First-principles data

We ran MACE-MPA-0 (machine-learned potential) on As substituting for S in Zn2SeS (space group P-4m2) (1 in 8) and found that its substitution energy E_sub is 1.67 eV.

We ran DFT-PBEsol on the point defect Au_Mg in MgCd3S4 (space group R3m) (1 in 4) (remark: doubtful: the moment doesn't fit the electron count, so bands are partly filled on this k-mesh) and found that its calculated widest gap in the density of states around E_F is 0.935 eV and its calculated E_LUMO − E_HOMO is 0.000 eV.

When the (10-10) surface of Fe3Co3NiPd2 (space group P31m) (7.7 Å film) is calculated with DFT-PBEsol (remark: doubtful), the density of states N(E) averaged over approximately E_F ± 0.2 eV is 1.098 states/eV per atom and the largest atomic spin magnetic moment is 2.877 μ_B.

We ran DFT-r2SCAN on a (11-20)-oriented film of ThCd2 (about 8 Å thick) and found that its workfunction is 4.04 eV.

When a (11-20) slab of ZrTiVN3 (space group P3m1) (6.1 Å film) is calculated with DFT-PBEsol, the calculated energy gap is 0.00 eV.

We ran DFT-r2SCAN on a (110) slab of Li3Cl2I (space group I4/mmm) (13.7 Å film) (remark: doubtful) and found that its calculated smallest valence-to-conduction band gap at the same k-point is 5.700 eV.

When the point defect Ni_Ti in cubic SrTiO3 (space group Pm-3m) (1 in 8) is calculated with DFT-r2SCAN (remark: doubtful: it includes the strain energy of another functional's geometry), the substitution energy E_sub is 8.42 eV.

When a (11-20) slab of GaAl4P3As2 (space group R3m) (7.9 Å film) is calculated with WC, the ionization potential (IP) is 5.39 eV.